Simulation summary

crystal; space group; system; functional; remark; result
Cs2Mg3N2Se; P6/mmm; -; LDA; doubtful: it includes the strain energy of another functional's geometry; energy of formation -0.4 eV per atom
HfNbGe2O8; P-4m2; constrained to the HfNbTi2O8 lattice; PBE; -; density of states within about 0.4 eV of the Fermi level 0.171 states/eV per atom